orthorhombic Co1 Cu5 Pd3 [Imm2]; LDA; net moment: 0.23 μB per atom
β-Mn2V2O7 [C2/m], -2.4% biaxial strain in the (001) plane; PBEsol (remark: doubtful: it relaxed to a cell whose proportions differ from the given one's by over 8%); net moment: 0.91 μB per atom
Hf2VS6 [R-3], at 2 GPa; rev-vdW-DF2; net moment: 0.11 μB per atom
orthorhombic manganous chloride [Cmc2_1]; rVV10; net moment: 0.00 μB per atom
AuCu3-type uranium trialuminide, +2.25% [001] uniaxial strain, lateral dimensions fixed; PBEsol (remark: not the ground state); net moment: 0.57 μB per atom
tetragonal Ag1 Ni1 Pd6 [P4/mmm], +1% [001] uniaxial strain, lateral dimensions fixed; PBEsol (remark: doubtful); net moment: 0.16 μB per atom
rhodochrosite (MnCO3) [R-3c], -2% uniaxial strain along [0001]; r²SCAN; net moment: 0.00 μB per atom
NbTa2Fe3 [P4/mmm]; PBEsol; net moment: 0.44 μB per atom
rhombohedral Co7 Mo2 Nb4 [R3m], +3.6% (0001) biaxial strain; r²SCAN; net moment: 0.78 μB per atom
MgTa3Fe8 [R3m]; BEEF-vdW; net moment: 1.07 μB per atom
tetragonal Co3 Fe3 Ni1 [I4mm], +2.4% (110) biaxial strain; HSE06; net moment: 2.18 μB per atom
FeNi2Ga [P4/mmm], at 2.5 GPa; PBEsol; net moment: 0.76 μB per atom [expt.: FeNi2Ga (orthorhombic martensite) at ambient pressure: saturation moment per atom = 0.792 μB (5 K)]